| Crystal | Symmetry | Case | Theory | Result |
|---|---|---|---|---|
| CdBr2 | - | ultrathin sheet | r²SCAN+D3(BJ) | lattice parameter a 3.987 angstrom; mean nearest-neighbour (NN) spacing 2.790 angstrom; vertical distance between the top and bottom atoms 3.153 angstrom |
| NiSnN2 | #122 | - | r2SCAN | lattice parameter a 4.627 angstrom; lattice parameter c 9.539 angstrom; density ρ 6.680 g/cc; mean nearest-neighbour (NN) spacing 1.987 angstrom; average distance from Ni to its 4 nearest neighbors 1.947 angstrom |